Simulation summary

* BaCa2Mg9 (R-3m): DFT (r2SCAN) mean interband ε2 from 800 to 2500 nm 44
* strontium digallide (Imma): DFT (r2SCAN) mean interband ε2 from 800 to 2500 nm 25
* Ga2Ag7Mg3 (I4/mmm): DFT (r2SCAN) mean interband ε2 from 800 to 2500 nm 30
* InTiCu2 (P63/mmc): DFT (r2SCAN) mean interband ε2 from 800 to 2500 nm 27
* SnMgY2 (P4/mmm): DFT (r2SCAN) mean interband ε2 from 800 to 2500 nm 21
* Zn2TiSi (P4/mmm): DFT (r2SCAN) mean interband ε2 from 800 to 2500 nm 17
* Cu4Mg8Ca (I4/mmm): DFT (r2SCAN) mean interband ε2 from 800 to 2500 nm 46
* UAsSe (P4/nmm): DFT (r2SCAN) mean interband ε2 from 800 to 2500 nm 21
* NbMnNi2 (P4/mmm): DFT (r2SCAN) mean interband ε2 from 800 to 2500 nm 37
* Sc5HfRu6 (Immm): DFT (r2SCAN) mean interband ε2 from 800 to 2500 nm 8.8
* Nb4SrO6 (P4/mmm): DFT (r2SCAN) mean interband ε2 from 800 to 2500 nm 16
* GaCr3Nb2 (R-3m): DFT (r2SCAN) mean interband ε2 from 800 to 2500 nm 53
* Al3PtHf3Ge2 (P-62m): DFT (r2SCAN) mean interband ε2 from 800 to 2500 nm 31
* Al2InIr2NiTi3 (Amm2): DFT (r2SCAN) mean interband ε2 from 800 to 2500 nm 32
* Ta2TiIn2Se6 (C2/m): r2SCAN+rVV10 mean interband ε2 from 800 to 2500 nm 13
* LaZnGeF (P4/nmm): DFT (r2SCAN) mean interband ε2 from 800 to 2500 nm 5.1
* Ga2Ir4NiFe (P4/mmm): DFT (r2SCAN) mean interband ε2 from 800 to 2500 nm 18
* Mn4V3Nb (Pmmm): DFT (r2SCAN) mean interband ε2 from 800 to 2500 nm 27
* SnSc6Sb2Se3 (C2/m): DFT (r2SCAN) mean interband ε2 from 800 to 2500 nm 9.5
* In5RhZr (P4/mmm): DFT (r2SCAN) mean interband ε2 from 800 to 2500 nm 22
* Nb2BSb (P63/mmc): DFT (r2SCAN) mean interband ε2 from 800 to 2500 nm 35
* Rh2La2Sb (Immm): DFT (r2SCAN) mean interband ε2 from 800 to 2500 nm 19
* AlLa2Si2 (Pbam): DFT (r2SCAN) mean interband ε2 from 800 to 2500 nm 32
* ZrAs2 (P4/nmm): DFT (r2SCAN) mean interband ε2 from 800 to 2500 nm 17